GaInScN3 (C2/m), Al_Ga (site 1 of 2), 1 of 4 replaced
functional: DFT (PBEsol)
substitution energy: -2.01 eV

K4H3Cl (Cmmm)
functional: HISS
calculated largest spacing between adjacent energy levels near the Fermi level: 5.161 eV
calculated energy gap between occupied and unoccupied states: 5.161 eV

gamma-TiAl (P4/mmm), La substituting for Ti, 1 in 16
functional: PBEsol+DMFT
largest screened d-shell local moment in the paramagnetic phase: 0.335 μB
largest instantaneous d-shell magnetic moment: 1.671 μB

Rh3Ru (I4/mmm)
functional: PET-OMat-S (machine-learned potential)
arithmetic mean of the Voigt and Reuss shear moduli: 153.4 GPa
modulus of elasticity (Hill average): 384.2 GPa
elastic tensor component C11: 407.3 GPa
elastic tensor component C12: 183.9 GPa
elastic tensor component C13: 183.7 GPa
elastic tensor component C33: 405.6 GPa

monoclinic V6C5 (C2/m)
functional: vdW-DF2
calculated band gap: 0.00 eV
experiment: V6C5 (phase not stated): band gap 0 eV (metallic, no gap)

MnTlSbI6 (P312), (11-20) surface plane, 3.8 Å thin film
functional: DFT (PBEsol)
VBM depth below vacuum: 5.76 eV

IrNb (P4/mmm), Ag_Ir, 1 of 16 replaced
functional: SevenNet-l3i5 (machine-learned potential)
substitution energy: 2.01 eV

Bi2Sb2Se3Te3, Sb_Te (q = 0) (6-fold site) in a sheet, 20-atom supercell
functional: hybrid DFT (HSE06)
calculated largest spacing between adjacent energy levels near the Fermi level: 0.392 eV
calculated energy gap between occupied and unoccupied states: 0.392 eV
total spin magnetic moment of the cell: 1 μB
highest spin moment of any atom: 0.233 μB

NiCo5Mn6 (Immm), (001) surface plane, 18.0 Å thin film
functional: BEEF-vdW
electronic density of states near the Fermi level (within about 0.2 eV): 0.914 states/eV per atom
spin polarization ratio near the Fermi energy: 50.35 %
highest spin moment of any atom: 3.450 μB

gadolinium aluminate perovskite (Pnma), Cd_Al, 1 of 8 replaced
functional: PET-OMat-S+D3(BJ) (machine-learned potential)
substitution energy: 7.35 eV

InCu3 (I4/mmm), (100) surface plane, 7.6 Å thin film
functional: MACE-MPA-0 (machine-learned potential)
E_surf: 1.05 J/m2

Pb2CaSrTe4 (P2/m), V_Te (q = 0) (next to 1 Ca, 3 Pb and 2 Sr), 32-atom simulation cell, with respect to the elemental phases
functional: AM05
remark: doubtful: it includes the strain energy of another functional's geometry
E_form: 2.80 eV

Mg2GeO4 (Fd-3m), Si substituting for Ge, 1 in 8
functional: MS-B86bl
remark: doubtful: it includes the strain energy of another functional's geometry
substitution energy: -2.81 eV

PdIr2Y4 (R-3m), Zr_Y (7-fold site), 1 of 16 replaced
functional: DFT (PBEsol)
electronic density of states near the Fermi level (within about 0.4 eV): 0.552 states/eV per atom

ScYCSe (R3m)
functional: hybrid DFT (HSE06)
electron band mass: 0.32 mₑ

monoclinic indium vanadate (C2/m), Ge_V (site 1 of 2), 1 of 4 replaced
functional: TASK
calculated largest spacing between adjacent energy levels near the Fermi level: 3.509 eV
calculated energy gap between occupied and unoccupied states: 0.302 eV